Simulation summary

With r2SCAN + spin-orbit coupling + Boltzmann transport with a constant mean free path, we obtain for La3Pt3Bi4 (I-43d) (at the r2SCAN equilibrium geometry) (remark: not checked against measurements; without dispersion, so weakly bound layers or chains may lie too far apart) a transverse orbital magnetoresistance Δρ/ρ at Bλ = 100 T nm (averaged over three axes) of 6.3 %, a transverse orbital magnetoresistance Δρ/ρ at Bλ = 1000 T nm (averaged over three axes) of 110 %, an orbital Δρ/ρ (B ∥ I, three-axis average, Bℓ = 100 T nm) of 3.4 % and an orbital Δρ/ρ (B ∥ I, three-axis average, Bℓ = 1000 T nm) of 29 %. With PBEsol + Boltzmann transport with a constant mean free path, we obtain for 1T'-TaTe2 (relaxed using the r2SCAN functional, b the shortest axis and a the longest) (remark: not checked against measurements; without dispersion, so weakly bound layers or chains may lie too far apart) a transverse orbital magnetoresistance Δρ/ρ at Bλ = 100 T nm (averaged over three axes) of 3.5 %, a transverse orbital magnetoresistance Δρ/ρ at Bλ = 1000 T nm (averaged over three axes) of 68 %, an orbital Δρ/ρ (B ∥ I, three-axis average, Bℓ = 100 T nm) of 2.4 % and an orbital Δρ/ρ (B ∥ I, three-axis average, Bℓ = 1000 T nm) of 35 %. Calculations on Hf3As2 (Pnma) (r2SCAN structure, axes b < c < a) with LAK + Boltzmann transport with a constant mean free path (remark: not checked against measurements) yield a transverse orbital magnetoresistance Δρ/ρ at Bλ = 100 T nm (averaged over three axes) of 2.7 %, a transverse orbital magnetoresistance Δρ/ρ at Bλ = 1000 T nm (averaged over three axes) of 50 %, an orbital Δρ/ρ (B ∥ I, three-axis average, Bℓ = 100 T nm) of 1.2 % and an orbital Δρ/ρ (B ∥ I, three-axis average, Bℓ = 1000 T nm) of 18 %. With r2SCAN + spin-orbit coupling + Boltzmann transport with a constant mean free path, we obtain for Hf2Au (I4/mmm) (at the r2SCAN equilibrium geometry) (remark: not checked against measurements) a transverse orbital magnetoresistance Δρ/ρ at Bλ = 100 T nm (averaged over three axes) of 0.68 %, a transverse orbital magnetoresistance Δρ/ρ at Bλ = 1000 T nm (averaged over three axes) of 24 %, an orbital Δρ/ρ (B ∥ I, three-axis average, Bℓ = 100 T nm) of 0.51 % and an orbital Δρ/ρ (B ∥ I, three-axis average, Bℓ = 1000 T nm) of 14 %. Calculations on BaCu2Ga (R-3m) (at the r2SCAN equilibrium geometry) with r2SCAN + spin-orbit coupling + Boltzmann transport with a constant mean free path (remark: not checked against measurements) yield a transverse orbital magnetoresistance Δρ/ρ at Bλ = 100 T nm (averaged over three axes) of 1.3 %, a transverse orbital magnetoresistance Δρ/ρ at Bλ = 1000 T nm (averaged over three axes) of 44 %, an orbital Δρ/ρ (B ∥ I, three-axis average, Bℓ = 100 T nm) of 0.39 % and an orbital Δρ/ρ (B ∥ I, three-axis average, Bℓ = 1000 T nm) of 12 %. With LAK + Boltzmann transport with a constant mean free path, we obtain for HfMoP (P-62m) (r2SCAN structure) (remark: not checked against measurements) a transverse orbital magnetoresistance Δρ/ρ at Bλ = 100 T nm (averaged over three axes) of 2.9 %, a transverse orbital magnetoresistance Δρ/ρ at Bλ = 1000 T nm (averaged over three axes) of 71 %, an orbital Δρ/ρ (B ∥ I, three-axis average, Bℓ = 100 T nm) of 1.9 % and an orbital Δρ/ρ (B ∥ I, three-axis average, Bℓ = 1000 T nm) of 36 %. Calculations on rutile IrO2 (at the r2SCAN equilibrium geometry) with r2SCAN + spin-orbit coupling + Boltzmann transport with a constant mean free path (remark: not checked against measurements) yield a transverse orbital magnetoresistance Δρ/ρ at Bλ = 100 T nm (averaged over three axes) of 0.70 %, a transverse orbital magnetoresistance Δρ/ρ at Bλ = 1000 T nm (averaged over three axes) of 25 %, an orbital Δρ/ρ (B ∥ I, three-axis average, Bℓ = 100 T nm) of 0.15 % and an orbital Δρ/ρ (B ∥ I, three-axis average, Bℓ = 1000 T nm) of 6.1 %. With r2SCAN + Boltzmann transport with a constant mean free path, we obtain for ZrNiSb (Pnma) (crystal structure from r2SCAN, cell edges b, a, c in order of increasing length) (remark: not checked against measurements) a transverse orbital magnetoresistance Δρ/ρ at Bλ = 100 T nm (averaged over three axes) of 1.4 %, a transverse orbital magnetoresistance Δρ/ρ at Bλ = 1000 T nm (averaged over three axes) of 42 %, an orbital Δρ/ρ (B ∥ I, three-axis average, Bℓ = 100 T nm) of 0.83 % and an orbital Δρ/ρ (B ∥ I, three-axis average, Bℓ = 1000 T nm) of 23 %. Calculations on Hf5NiSb3 (P63/mcm) (at the r2SCAN equilibrium geometry) with r2SCAN + Boltzmann transport with a constant mean free path (remark: not checked against measurements) yield a transverse orbital magnetoresistance Δρ/ρ at Bλ = 100 T nm (averaged over three axes) of 3.7 %, a transverse orbital magnetoresistance Δρ/ρ at Bλ = 1000 T nm (averaged over three axes) of 98 %, an orbital Δρ/ρ (B ∥ I, three-axis average, Bℓ = 100 T nm) of 1.7 % and an orbital Δρ/ρ (B ∥ I, three-axis average, Bℓ = 1000 T nm) of 24 %. Calculations on PtHg4 (Im-3m) (at the r2SCAN equilibrium geometry) with r2SCAN + Boltzmann transport with a constant mean free path (remark: not checked against measurements) yield a transverse orbital magnetoresistance Δρ/ρ at Bλ = 100 T nm (averaged over three axes) of 2.5 %, a transverse orbital magnetoresistance Δρ/ρ at Bλ = 1000 T nm (averaged over three axes) of 110 %, an orbital Δρ/ρ (B ∥ I, three-axis average, Bℓ = 100 T nm) of 1.4 % and an orbital Δρ/ρ (B ∥ I, three-axis average, Bℓ = 1000 T nm) of 25 %. Calculations on L10 PdCd (at the r2SCAN equilibrium geometry) with PBEsol + Boltzmann transport with a constant mean free path (remark: not checked against measurements) yield a transverse orbital magnetoresistance Δρ/ρ at Bλ = 100 T nm (averaged over three axes) of 0.83 %, a transverse orbital magnetoresistance Δρ/ρ at Bλ = 1000 T nm (averaged over three axes) of 21 %, an orbital Δρ/ρ (B ∥ I, three-axis average, Bℓ = 100 T nm) of 0.14 % and an orbital Δρ/ρ (B ∥ I, three-axis average, Bℓ = 1000 T nm) of 3.0 %. Calculations on Mo (Im-3m) (r2SCAN structure) with HSE06 + Boltzmann transport with a constant mean free path (remark: not checked against measurements) yield a transverse orbital magnetoresistance Δρ/ρ at Bλ = 100 T nm (averaged over three axes) of 0.71 %, a transverse orbital magnetoresistance Δρ/ρ at Bλ = 1000 T nm (averaged over three axes) of 27 %, an orbital Δρ/ρ (B ∥ I, three-axis average, Bℓ = 100 T nm) of 0.047 % and an orbital Δρ/ρ (B ∥ I, three-axis average, Bℓ = 1000 T nm) of 1.1 %. With LAK + Boltzmann transport with a constant mean free path, we obtain for Y2ReC2 (Pnma) (r2SCAN structure, axes b < a < c) (remark: not checked against measurements) a transverse orbital magnetoresistance Δρ/ρ at Bλ = 100 T nm (averaged over three axes) of 1.9 %, a transverse orbital magnetoresistance Δρ/ρ at Bλ = 1000 T nm (averaged over three axes) of 41 %, an orbital Δρ/ρ (B ∥ I, three-axis average, Bℓ = 100 T nm) of 0.87 % and an orbital Δρ/ρ (B ∥ I, three-axis average, Bℓ = 1000 T nm) of 18 %. With PBEsol + Boltzmann transport with a constant mean free path, we obtain for Ta5B6 (Cmmm) (r2SCAN structure, axes a < c < b) (remark: not checked against measurements) a transverse orbital magnetoresistance Δρ/ρ at Bλ = 100 T nm (averaged over three axes) of 2.1 %, a transverse orbital magnetoresistance Δρ/ρ at Bλ = 1000 T nm (averaged over three axes) of 52 %, an orbital Δρ/ρ (B ∥ I, three-axis average, Bℓ = 100 T nm) of 0.79 % and an orbital Δρ/ρ (B ∥ I, three-axis average, Bℓ = 1000 T nm) of 15 %. With HSE06 + Boltzmann transport with a constant mean free path, we obtain for Zr5CuSb3 (P63/mcm) (r2SCAN structure) (remark: not checked against measurements) a transverse orbital magnetoresistance Δρ/ρ at Bλ = 100 T nm (averaged over three axes) of 3.1 %, a transverse orbital magnetoresistance Δρ/ρ at Bλ = 1000 T nm (averaged over three axes) of 61 %, an orbital Δρ/ρ (B ∥ I, three-axis average, Bℓ = 100 T nm) of 1.6 % and an orbital Δρ/ρ (B ∥ I, three-axis average, Bℓ = 1000 T nm) of 24 %. With r2SCAN + Boltzmann transport with a constant mean free path, we obtain for RhGa3 (P42/mnm) (at the r2SCAN equilibrium geometry) (remark: not checked against measurements) a transverse orbital magnetoresistance Δρ/ρ at Bλ = 100 T nm (averaged over three axes) of 2.4 %, a transverse orbital magnetoresistance Δρ/ρ at Bλ = 1000 T nm (averaged over three axes) of 89 %, an orbital Δρ/ρ (B ∥ I, three-axis average, Bℓ = 100 T nm) of 0.84 % and an orbital Δρ/ρ (B ∥ I, three-axis average, Bℓ = 1000 T nm) of 18 %.